Simulation summary

We ran PW91 on ScInAlAs3 (space group P3m1) and found that its density of states within about 0.4 eV of the Fermi energy is 0.278 states/eV per atom.
When Nb substituting for Ti (site 1 of 3) in Ti5Al2C3 (space group R-3m) (1 in 20) is calculated with r²SCAN, the density of states within about 0.4 eV of the Fermi energy is 0.313 states/eV per atom.
When boron-site silicon in BS3Sc (space group #119) (1 of 5 replaced) is calculated with LDA (remark: doubtful), the density of states within about 0.4 eV of the Fermi energy is 0.083 states/eV per atom.
When a neutral tantalum vacancy defect in ordered Ta0.5Nb0.5N (space group #187) (36 atoms per supercell) is calculated with r²SCAN, the density of states within about 0.4 eV of the Fermi energy is 0.157 states/eV per atom.
We ran rev-vdW-DF2 on Al2BiNi12Sb (space group #42) and found that its density of states within about 0.4 eV of the Fermi energy is 0.802 states/eV per atom.
We ran GGA-PBE on iridium-site manganese in antifluorite Ir2P (1 of 16 replaced) and found that its density of states within about 0.4 eV of the Fermi energy is 0.329 states/eV per atom, its spin polarization around the Fermi energy is -9.08 %, its M_tot per cell is 3.337 μ_B and its maximum local spin moment is 2.927 μ_B.
We ran r²SCAN on CTaTi (space group #74) and found that its density of states within about 0.4 eV of the Fermi energy is 0.573 states/eV per atom.
When Co2Ir (space group #164) is calculated with GGA-PBE (remark: not the ground state), the density of states within about 0.4 eV of the Fermi energy is 1.311 states/eV per atom, the spin polarization around the Fermi energy is -23.48 % and the maximum local spin moment is 1.631 μ_B.
When O5RuW (space group #38) is calculated with r²SCAN, the density of states within about 0.4 eV of the Fermi energy is 0.243 states/eV per atom.
We ran GGA-PBEsol on thorium-site yttrium (14-fold site) in Al2Th3 (space group #127) (1 of 18 replaced) (remark: doubtful: the cells may differ in a second way, such as a distortion that only some of them made, so their differences needn't come from the stated change) and found that its density of states within about 0.4 eV of the Fermi energy is 1.235 states/eV per atom.
When a neutral sulfur vacancy defect (next to 3 Ta) in MoS2Se2Ta (space group #156) (24 atoms per supercell) is calculated with LDA (remark: doubtful), the density of states within about 0.4 eV of the Fermi energy is 0.327 states/eV per atom.
When Ta2W2GeSi7 (space group Cm) is calculated with GGA-PBEsol, the density of states within about 0.4 eV of the Fermi energy is 0.238 states/eV per atom.
When Au2In3Sb (space group #160) is calculated with GGA-PBE (remark: doubtful), the density of states within about 0.4 eV of the Fermi energy is 0.312 states/eV per atom.
We ran r²SCAN on a neutral In interstitial in alpha′-Ag3In (space group Pm-3m) (32-atom cell) and found that its density of states within about 0.4 eV of the Fermi energy is 0.287 states/eV per atom.
We ran LDA on Ge2InSbTe5 (space group #156) and found that its density of states within about 0.4 eV of the Fermi energy is 0.317 states/eV per atom.
When YScTa2Ga4As4 (space group C222) is calculated with r2SCAN+rVV10, the density of states within about 0.4 eV of the Fermi energy is 0.401 states/eV per atom.